Calculated properties

According to r²SCAN+rVV10, AuSn3Se2 (P-3m1) has a B_0 of 65 GPa. According to DFT (r2SCAN), Mg2C3 (Pnnm) has a B_0 of 96 GPa. Experimentally, Mg2C3 (β, monoclinic, C2/m) has a bulk modulus of 103 GPa. According to r²SCAN+U, BaLa₄Cu₄FeO₁₃ (P4/m) has a B_0 of 145 GPa. According to DFT (r2SCAN), PbAl₂O₄ (Ama2) has a B_0 of 74 GPa. At the DFT (r2SCAN) level, AgCd₂BS₄ (Pmn2₁) shows a B_0 of 70 GPa. According to DFT (r2SCAN), Y2ScN3 (P-3m1) has a B_0 of 181 GPa. According to DFT (r2SCAN), Tm₂CdPb₃ (Cmmm) has a B_0 of 60 GPa. At the DFT (r2SCAN) level, Mn₃Ni₇Ge₂ (I4/mmm) shows a B_0 of 174 GPa. At the r²SCAN+rVV10 level, AgGeSiP₃ (Cc) shows a B_0 of 89 GPa. According to DFT (r2SCAN), Mn₃Os₁₃ (Amm2) has a B_0 of 325 GPa. According to DFT (r2SCAN), Co3Pt8 (C2/m) has a B_0 of 237 GPa. According to r²SCAN+rVV10, In6S7 (P21/m) has a B_0 of 49 GPa. At the DFT (r2SCAN) level, CuSn₂Sb₃ (Cc) shows a B_0 of 49 GPa. At the DFT (r2SCAN) level, Sr-hardystonite (Sr₂ZnSi₂O₇) shows a B_0 of 98 GPa. According to DFT (r2SCAN), NbW₄Si₁₀ (I4/mmm) has a B_0 of 223 GPa. At the DFT (r2SCAN) level, ordered Hf₀.₅Zr₀.₅Pt₃ (P4/mmm) shows a B_0 of 246 GPa.